Computed values

When RbKMgO2 (I4mm) is calculated with MACE-MPA-0 (machine-learned potential), the formation enthalpy is -1.4 eV per atom.

We ran rev-vdW-DF2 on YLuInO2 (I4mm) (remark: doubtful: it includes the strain energy of another functional's geometry) and found that its formation enthalpy is -2.6 eV per atom.